First-principles data

PBEsol gives Cs6OPo2 [P-3m1] an E_f of -1.00 eV atom⁻¹.
HSE06 gives ordered Mg0.2Cd0.6Hg0.2O [P1] an E_f of -1.17 eV atom⁻¹.
r2SCAN gives ordered Hf0.75Ti0.25N [Pmmm] an E_f of -1.88 eV atom⁻¹.
PBEsol+D3(BJ) predicts that In2Ga2N3Sb [Amm2] has an E_f of 0.06 eV atom⁻¹.
SevenNet-0 (machine-learned potential) predicts that PdIn2 [I4/mcm] has an E_f of -0.42 eV atom⁻¹.
PBEsol gives Ba4Se3SI4 [C2] an E_f of -1.70 eV atom⁻¹.
optPBE-vdW gives In5N3P2 [R-3m] an E_f of 0.27 eV atom⁻¹.
LDA gives SbAsS2F2 [Pmn21] (remark: doubtful: it includes the strain energy of another functional's geometry) an E_f of -1.17 eV atom⁻¹.
revTPSS predicts that ScRhPt2 [P4/mmm] has an E_f of -0.90 eV atom⁻¹.
LAK gives Ag2CdGeS2Se2 [Fmm2] (remark: doubtful: it includes the strain energy of another functional's geometry) an E_f of -0.47 eV atom⁻¹.
vdW-DF3-opt1 gives PbMg2ZnSeTe3 [Amm2] (remark: doubtful: it includes the strain energy of another functional's geometry) an E_f of -0.60 eV atom⁻¹.
HSE06 predicts that TiRu5Al4 [P4/mmm] (remark: doubtful: it includes the strain energy of another functional's geometry) has an E_f of -0.88 eV atom⁻¹.
LDA gives Mg2GaSn [I4/mmm] an E_f of -0.15 eV atom⁻¹.
optB86b-vdW gives Rb2CP2 [C2/m] an E_f of -0.20 eV atom⁻¹.
HSE06 gives Sc3Ir2In [P4/mmm] an E_f of -1.02 eV atom⁻¹.
r2SCAN gives stannic oxide (SnO2) [P6322] an E_f of -1.38 eV atom⁻¹. In the lab, SnO2 (tetragonal, P42/mnm) shows a formation enthalpy of -580.7 kJ/mol (298 K).
vdW-DF2 gives LaMoO4 [C2/c] (remark: doubtful: it includes the strain energy of another functional's geometry) an E_f of -2.92 eV atom⁻¹.
HSE06 gives Mg3Cd3Se2Te4 [P3m1] an E_f of -0.91 eV atom⁻¹.
mBEEF gives CsLiZnS2 [C2/c] an E_f of -1.24 eV atom⁻¹.
BLYP predicts that SrTiP2O8 [P-3] has an E_f of -2.78 eV atom⁻¹.
MACE-MPA-0 (machine-learned potential) predicts that MgTa2S6 [Imm2] has an E_f of -0.81 eV atom⁻¹.
PET-OMat-S+D3(BJ) (machine-learned potential) gives BaAg2HfSe2S2 [C2] an E_f of -1.09 eV atom⁻¹.
PET-OMat-S (machine-learned potential) gives Rh2PtIn [P4/mmm] an E_f of -0.22 eV atom⁻¹.
r2SCAN+D3(BJ) predicts that InGeSbS [P3m1] has an E_f of -0.31 eV atom⁻¹.
r2SCAN-L predicts that La4Pt4SbP3 [Imm2] (remark: doubtful: it includes the strain energy of another functional's geometry) has an E_f of -1.40 eV atom⁻¹.
r2SCAN gives KBa2TlI6 [R3] an E_f of -1.85 eV atom⁻¹.
r2SCAN+D3(BJ)-ATM predicts that Mg2ScZn6 [P6/mmm] has an E_f of -0.19 eV atom⁻¹.
SCAN+rVV10 gives Ti2VC [P63/mmc] (remark: doubtful: it includes the strain energy of another functional's geometry) an E_f of -0.38 eV atom⁻¹.
WC predicts that ordered Hg0.25Zn0.75S0.25Se0.75 [P3m1] (remark: doubtful: it includes the strain energy of another functional's geometry) has an E_f of -0.55 eV atom⁻¹.
r2SCAN predicts that Ga4PN2Sb [Pm] has an E_f of -0.20 eV atom⁻¹.
r2SCAN predicts that Ba2ScHfO6 [Fm-3m] has an E_f of -3.35 eV atom⁻¹.
BEEF-vdW gives InSbCl6 [P312] an E_f of -1.10 eV atom⁻¹.